Calculations on ZrSi2 (space group Cmcm, No. 63) (+2.25% uniaxial strain along [100], other dimensions held) with r2SCAN yield a reflectance (589 nm) of 53.08 %, an index of refraction n for 589 nm light of 4.308, an extinction coefficient at 589 nm of 2.924, an index of refraction n for 193 nm light of 1.625 and an extinction coefficient at 193 nm of 2.974. Measurements on unstrained ZrSi2 (Cmcm) find a refractive index of 3.544. Calculations on In2AlGaS4 (space group P1, No. 1) with PBEsol yield a reflectance (589 nm) of 32.84 %, an index of refraction n for 589 nm light of 3.500, an extinction coefficient at 589 nm of 0.771, an index of refraction n for 193 nm light of 1.660 and an extinction coefficient at 193 nm of 1.916. Calculations on AlRuO3 (space group Pm-3m, No. 221) with BEEF-vdW (remark: doubtful) yield a reflectance (589 nm) of 53.75 %, an index of refraction n for 589 nm light of 1.077 and an extinction coefficient at 589 nm of 2.236. With PBEsol, we obtain for Pt5NiPd4 (space group P4/mmm, No. 123) a reflectance (589 nm) of 75.24 %, an index of refraction n for 589 nm light of 1.916, an extinction coefficient at 589 nm of 4.738, an index of refraction n for 193 nm light of 1.360 and an extinction coefficient at 193 nm of 1.472. With r2SCAN, we obtain for MgPd3Cu2 (space group P-3m1, No. 164) a reflectance (589 nm) of 63.15 %, an index of refraction n for 589 nm light of 2.363, an extinction coefficient at 589 nm of 3.787 and an extinction coefficient at 193 nm of 1.487. Calculations on MoAsF6 (space group R-3, No. 148) with HSE06 yield a reflectance (589 nm) of 7.452 %, an index of refraction n for 589 nm light of 1.751, an extinction coefficient at 589 nm of 0.000, an index of refraction n for 193 nm light of 2.241 and an extinction coefficient at 193 nm of 0.809. With TPSS, we obtain for RuO2 (space group P42/mnm) (+4.5% shear strain between [100] and [001]) a reflectance (589 nm) of 44.91 %, an index of refraction n for 589 nm light of 0.621, an extinction coefficient at 589 nm of 1.372, an index of refraction n for 193 nm light of 2.202 and an extinction coefficient at 193 nm of 1.242. Calculations on NbRu3 (space group I4/mmm, No. 139) (on the lattice of NbAl3) with PBEsol yield a reflectance (589 nm) of 71.36 %, an index of refraction n for 589 nm light of 3.011, an extinction coefficient at 589 nm of 5.095, an index of refraction n for 193 nm light of 0.770 and an extinction coefficient at 193 nm of 2.505. With PBEsol, we obtain for Ir3Ag4Cu (space group P2/m, No. 10) a reflectance (589 nm) of 68.30 %, an index of refraction n for 589 nm light of 2.231, an extinction coefficient at 589 nm of 4.209, an index of refraction n for 193 nm light of 1.329 and an extinction coefficient at 193 nm of 1.583. With PBEsol, we obtain for TiW2Al6 (space group C222, No. 21) a reflectance (589 nm) of 46.21 %, an index of refraction n for 589 nm light of 2.510, an extinction coefficient at 589 nm of 2.519, an index of refraction n for 193 nm light of 1.713 and an extinction coefficient at 193 nm of 3.308. With PBEsol, we obtain for Mg6Rh2Pt (space group P-3m1, No. 164) (-1% biaxial strain in the (0001) plane) a reflectance (589 nm) of 54.28 %, an index of refraction n for 589 nm light of 2.363, an extinction coefficient at 589 nm of 3.060, an index of refraction n for 193 nm light of 0.939 and an extinction coefficient at 193 nm of 1.583. With r2SCAN, we obtain for rhombohedral LaCuO3 (+2% uniaxial strain along [11-20]) a reflectance (589 nm) of 43.72 %, an index of refraction n for 589 nm light of 1.258, an extinction coefficient at 589 nm of 1.960, an index of refraction n for 193 nm light of 1.964 and an extinction coefficient at 193 nm of 0.986.